{"compound": "tetragonal Rb2Cd2F4BrCl", "space_group": "I4mm", "system": "at 0.5 GPa", "method": "r²SCAN", "computed minimum direct band gap [eV]": 3.674}